[HSE06+D3] Hf3Pt2Se10 (C2/m, #12): lattice parameter along the a axis = 14.17 angstrom, b-axis length = 3.714 angstrom, lattice parameter c = 13.93 angstrom, mass per unit volume = 7.775 g/cc, average nearest-neighbor distance = 2.573 angstrom, β (conventional cell) = 90.20 deg
[PBEsol] Sr2Pt4NiSi3 (P-4m2, #115), Pt_Si^{×} center (4-fold site), 30-atom cell: density of electronic states g(E) within roughly 0.4 eV on either side of the Fermi level = 0.599 states/eV per atom
[mTASK] ZnPSeS2 (C2/m, #12), free-standing 2D crystal, 1 layer: ionization potential = 6.12 eV
[HSE06+D3(BJ)] Y2OBr2 (C2/m, #12), free-standing 2D crystal, 1 layer (remark: doubtful: this k-mesh is coarse for a metal): ionization potential = 4.43 eV
[r²SCAN] ordered Mg0.5Zn0.5Ag (Fm-3m, #225), (110) surface plane, 4.5 Å film: average nearest-neighbor distance = 2.725 angstrom, slab thickness between the outermost nuclei = 2.588 angstrom, shortest nearest-neighbor distance = 2.695 angstrom
[PBEsol] Be6Mn8Si6O24SeS (P23) (remark: not the ground state): longitudinal wave velocity of the polycrystalline aggregate = 7.288 km s⁻¹, isotropic aggregate VS = 3.564 km s⁻¹, Debye temperature derived from elastic moduli = 516.0 K
[r²SCAN] Sr3ScTa2O9 (P-3m1, #164), Sc_Sr^{×} center (site 2 of 2), 30-atom cell: average displacement of first-nearest-neighbor atoms away from the defect site = 0.012 angstrom, max. displacement of host atoms = 0.084 angstrom
[BEEF-vdW] TiRu4Ge3 (I4/mmm, #139), (100) surface plane, 10.6 Å film: computed band gap = 0.00 eV
[BEEF-vdW] Mo5Ag (C2/m, #12), Vac_Mo^{×} center (site 2 of 3), 36-atom cell: density of electronic states g(E) within roughly 0.4 eV on either side of the Fermi level = 0.757 states/eV per atom
[r²SCAN] SnGeSi10 (Pmm2, #25), Pb_Si center (site 8 of 10), 1 in 20: computed HOMO-LUMO energy gap ΔEHL = 0.000 eV
[LDA] Ru3Pt5 (P4/mmm, #123), (110) surface plane, 3.8 Å film: E_vac − EF = 5.71 eV
[MACE-MPA-0 (machine-learned potential)] LiAuHg4In2S8 (Pm, #6): K0 = 30 GPa
[evGW0@PBEsol] K4AgAuBr10 (P4mm, #99): computed band gap = 1.03 eV
[r²SCAN] HfNbTi2O8 (Cmmm, #65): enthalpy of formation = -3.27 eV/atom
[DD-PBE0] strontium metavanadate (SrV2O6) (C2/m, #12), Ag_Sr center, 1 in 6: computed HOMO-LUMO energy gap ΔEHL = 2.266 eV, total spin magnetic moment of the cell = 1 Bohr magnetons, max. atomic spin moment ms = 0.501 Bohr magnetons
[r²SCAN] La2Hf3O9 (I23, #197), Vac_Hf^{×} center, 28-atom cell: total spin magnetic moment of the cell = 4 Bohr magnetons, max. atomic spin moment ms = 0.837 Bohr magnetons
[r²SCAN] Sc5SeS5 (P-1, #2), (010) surface plane, 5.5 Å film: E_vac − EF = 3.42 eV
[WC] Pt3Au (Pmmm, #47), (110) surface plane, 6.9 Å film (remark: doubtful: it includes the strain energy of another functional's geometry): specific surface energy = 1.64 J/m²
[MACE-MPA-0 (machine-learned potential)] RhAsP (P2_1/c, #14): Voigt–Reuss–Hill shear modulus = 83.15 GPa, polycrystalline Young's modulus (Hill) = 214.8 GPa, νH = 0.292, longitudinal wave velocity of the polycrystalline aggregate = 6.359 km s⁻¹, isotropic aggregate VS = 3.449 km s⁻¹, Debye temperature derived from elastic moduli = 449.7 K
[r²SCAN] Ca3HfSn2N6 (C2/m, #12): isotropic aggregate VS = 4.080 km s⁻¹, Debye temperature derived from elastic moduli = 570.2 K
[PBE0] Cu2CdGeTe4 (I-42m, #121) (remark: doubtful): computed max. energy gap near EF = 1.228 eV
[GAM] Sr2PdAg, (110) film, about 13 Å thick (remark: doubtful): density of electronic states g(E) within roughly 0.2 eV on either side of the Fermi level = 0.491 states/eV per atom
[PET-OMAD-S (machine-learned potential)] Cu3Au-type TiPt3, Mo_Pt center, 1 in 24: substitution energy E_sub = 0.82 eV
[AM05] Hf6ZrC3N4 (C2/m, #12): density of electronic states g(E) within roughly 0.4 eV on either side of the Fermi level = 0.209 states/eV per atom
[LDA] InCoSb (F-43m), neutral In-on-Co antisite, 24-atom cell, from the pure elements (remark: doubtful: it includes the strain energy of another functional's geometry): defect formation energy = 0.84 eV
[r²SCAN+D3(BJ)] Hf4SeS3Te4 (Cm): average distance d_avg from S to the 3 nearest atoms = 2.545 angstrom, average distance d_avg from Se to the 3 nearest atoms = 2.672 angstrom
[r²SCAN] YbBi2O4Cl (P4/mmm, #123), Cl_i^{×} center, 32-atom cell (remark: doubtful: the average over energy may be far from the value at the Fermi level itself, and can even change the other way): density of electronic states g(E) within roughly 0.4 eV on either side of the Fermi level = 0.364 states/eV per atom
[PBEsol] Ni4CuAl3 (P4/mmm), (110) surface, 8.1 Å film: E_vac − EF = 4.78 eV
[rVV10] Mg2MnI4Br2 (C2/m, #12) (remark: doubtful): orientationally averaged effective hole mass (harmonic average) = 0.868 m0
[HSE06] lithium strontium orthosilicate (Li2SrSiO4) (I-42m, #121), O_i^{×} center, 32-atom cell: computed max. energy gap near EF = 6.744 eV, computed HOMO-LUMO energy gap ΔEHL = 6.744 eV
[PBEsol] Ni7GaAs2 (I4/mmm, #139), (100) surface plane, 5.4 Å film (remark: doubtful: the cells may differ in a second way, such as a distortion that only some of them made, so their differences needn't come from the stated change): specific surface energy = 1.77 J/m²
[PET-MAD-S 1.6 (machine-learned potential)] Au4Mg2SiGeS6Se2 (Cm): enthalpy of formation = -0.53 eV/atom